Calculated properties

| formula | symmetry | theory | calculated band gap [eV] |
|---|---|---|---|
| AuHf | P4/nmm, No. 129 | PBEsol | 0.00 |